When the etch step *Cu + *Cl → CuCl(g) (the Cu is an adatom, and takes Cl from the terrace) on Cu(100) with a terrace Cl density of 1.0 per nm² (simulation cell with a 1.01 nm² cross-section parallel to the surface) is calculated with r²SCAN+rVV10 (remark: not checked against measurements), the net reaction energy after product desorption is 3.40 eV, the reaction energy with the products still adsorbed is 0.15 eV and the product desorption energy is 3.25 eV.
We ran rev-vdW-DF2 on the reaction AlH(Me-amd)* → AlH* + Me-amd* on Al-terminated θ-CuAl2(001) (Me-amd: N,N'-dimethylacetamidinate) and found that its d$_{TS}$(Al-N), breaking bond is 2.80 angstrom, its TS imaginary mode frequency with a frozen slab (absolute value) is 61 cm⁻¹, its transition-state net Bader charge of the adsorbate is -0.90 e and its change in forward activation energy on including zero-point energy is -0.01 eV.
When an In atom (bonded to 5 O; 3.31 Å from the defect) at an O vacancy holding one H (charge +1; as H on metal; the missing O was bonded to 3 In and 1 Zn; nearest metals In at 2.1 Å, In at 2.2 Å, Zn at 2.4 Å, In at 2.8 Å and In at 3.4 Å) in a-In–Ga–Zn–O with cation ratio In:Ga:Zn = 10:1:1 is calculated with HSE06 on r²SCAN geometries (remark: such values missed their lab check, which had only other elements; a learned potential made the glass), the indium-115 quadrupolar coupling C_Q is 318 MHz.
When an O atom (bonded to 3 Hf at 1.96 to 2.22 Å; 3.6 Å into the monoclinic HfO2(001) from the electrode's outer plane) in a stack of TaN(001)/monoclinic HfO$_{2}$(001)/TaN(001) is calculated with LAK ΔSCF on r²SCAN geometries (remark: atoms' shifts narrowly missed their lab check; one small model of the interface; the stack has a lower, rebuilt form; the oxide's binding energies are probably too high), the O 1s CEBE (zero at E$_{F}$, scale calibrated to one measured line) is 532.03 eV.
We ran r²SCAN+rVV10 on dichlorobis(cyclopentadienyl)hafnium adsorbed on amorphous SiO2 with 4.1 OH per nm² (1.45 nm² cell) (remark: not checked against measurements; one patch of a glass that a learned potential made; the reference surface relaxed to a lower form; the slab has a lower form) and found that its ΔE$_{ads}$ for the molecularly adsorbed state (negative = stable) is -1.31 eV.
We ran HSE06 ΔSCF on an O atom (bonded to 1 H at 1.03 Å and 2 Si at 1.74 to 1.82 Å; 2.8 Å from the defect's centre; 1.0 Å into the amorphous SiO2 from the interface at the Si face (0001) of 4H-SiC) at interstitial H (charge +1; 3.8 Å into the amorphous SiO2 from the interface at the Si face (0001) of 4H-SiC) in a stack of SiO$_{2}$ on polar 4H-SiC surfaces (remark: atoms' shifts narrowly missed their lab check; one small model of the interface; a bond of the stack has broken) and found that its O 1s chemical shift from the average binding energy in the bulk-like region of the amorphous SiO$_{2}$ in the absence of the defect is 2.14 eV.
When the reaction Mo(PhEt)2* → Mo(cyclo[C(CHCH3)CHCHCHCHCH])(PhEt)* + H* on Mo(110) precovered with 4.6 O per nm² (1.75 nm² cell, PhEt: ethylbenzene) is calculated with harmonic transition-state theory on RPBE//rev-vdW-DF2 (remark: any barrier to entering the layer is left out; may be too fast, as any rise to the separated fragments isn't counted), the log10 γ (reaction probability per gas-phase collision with the surface, no blocking by the layer, 300 °C) is -12.9.
When the reaction Al(Me-amd)(CH3)* → Al(CH3)* + Me-amd* on Al/Ni-terminated NiAl(110) (Me-amd: N,N'-dimethylacetamidinate) is calculated with r²SCAN+rVV10//rev-vdW-DF2 (remark: this method puts whole depositions too far uphill), the ΔE$_{rxn}$ (species adsorbed separately) is 0.36 eV.
We ran r²SCAN on an O atom (bonded to 3 In and 1 Zn; 3.35 Å from the defect) at an O vacancy (charge 0; the missing O was bonded to 2 In and 2 Ga; nearest metals Ga at 1.5 Å, Ga at 1.7 Å, In at 2.3 Å, In at 2.4 Å and Ga at 3.4 Å) in amorphous In-Ga-Zn oxide (In:Ga:Zn = 4:1:1) (remark: such values missed their lab check; a learned potential made the glass; the structure isn't a minimum in HSE06) and found that its ¹⁷O quadrupole coupling constant (C_Q) is -2.35 MHz and its asymmetry η$_{Q}$ of the quadrupole coupling tensor is 0.87.
We ran RPBE//rev-vdW-DF2 on the reaction SiH2Cl2* → SiH2Cl* + Cl* on Si-terminated CoSi2(111) precovered with 6.3 CH2CHCH2 per nm² (1.12 nm² of surface per periodic cell) (remark: the layer rearranges into a higher form than its reference, and a lower one may exist; the search may have missed a lower arrangement of the layer; the clean surface was searched harder than the layer; only an estimate, as no saddle converged; it binds differently on the clean surface) and found that its transition-state energy relative to that on the clean surface, both referenced to the gas phase is 7.57 eV.
When the reaction Ir(cod)* + O* → Ir(cyclo[CCH2CH2CHCHCH2CH2CH])* + OH* on Ir(111) (cod: 1,5-cyclooctadiene) is calculated with rev-vdW-DF2 (remark: this method missed its lab check), the activation energy relative to the separately adsorbed reactants is 1.38 eV.
We ran PBEsol on TiO$_{2}$:Sc (rutile, 2 Sc_Ti + 1 V_O in 8 f.u.) (lowest-energy config. found, fully strained (101) epi film on RuO$_{2}$, SG P1, ideal rutile a, b, c axes) (remark: not checked against measurements) and found that its a is 4.622 angstrom, its length of lattice vector b is 4.469 angstrom, its c-axis length is 3.071 angstrom, its V$_{f}$.u. is 31.63 Å³ and its largest absolute difference between a cell angle and 90° is 3.5 °.
When TiO$_{2}$:La,F (rutile, 1 La_Ti + 1 F_O in 16 f.u.) (minimum-energy configuration among those examined, no residual stress, sp. gr. Cm, rutile parent-cell axes (a ≤ b)) is calculated with PBEsol (remark: not checked against measurements; the rutile cell is partly reconstructed; the rutile cell can't hold a distortion that may lower it; undoped rutile TiO2 comes out much too soft; includes local shifts around the defects), the average polar shift of Ti in the a direction is 0.050 angstrom, the site-averaged Ti polar displacement δ$_{b}$ is 0.023 angstrom and the mean polar off-centring of titanium along the c axis is 0.000 angstrom.
When a Ga atom (neighbours O at 1.83, 1.85 and 1.93 Å; nearest metal Ga at 3.07 Å; 1.91 Å from the defect) with the most spin in its sphere at an O vacancy (charge +1; the missing O was bonded to 3 Ga; nearest metals Ga at 1.9 Å, Ga at 2.3 Å, Ga at 2.5 Å, Ga at 2.7 Å and Ga at 2.9 Å) in amorphous-phase Ga$_{2}$O$_{3}$ is calculated with HSE06 on r²SCAN geometries (remark: a learned potential made the glass; the structure isn't a minimum in HSE06; this form is never the stable one in HSE06), the s-projected atomic spin population (PAW sphere) is 0.149 electrons, the p-projected spin density integrated over the atomic PAW sphere is 0.110 electrons and the net spin of d character in the atom's projector augmented-wave sphere is 0.006 electrons.
When the reaction cyclo[CCH(O)CH2CH2CHCH]* → cyclo[CCH(O)CH2CHCHCH]* + H* on Ru(10-11) is calculated with rev-vdW-DF2 (remark: this method missed its lab check), the activation energy (E$_{a}$) relative to the adsorbed reactant state is 0.30 eV.
When an oxygen–gallium defect pair (O$_\text{i}$–Ga$_\text{Zn}$) in InGaZnO$_{4}$ [P2/m, No. 10] (Ga and Zn ordered in rows, charge -1, C1 symmetry, local vibrational mode: the only one found about its light atoms) is calculated with PBEsol at r²SCAN's lattice (remark: its lab check passed, but had no case like this; further local modes may be missing), the ν$_{harm}$ is 893 cm⁻¹.